First-principles data

1. intermetallic Au2HfAl [Fm-3m], crystal structure from r2SCAN: r²SCAN + Boltzmann transport with a constant relaxation time (remark: this method missed its lab check on Hall coefficients for a constant mean free path; the lattice has imaginary phonons at 295 K in one or more functionals) ordinary Hall effect (OHE) coefficient at 295 K (weak field, negative for electrons) -3.79 ×10⁻¹⁰ m³/C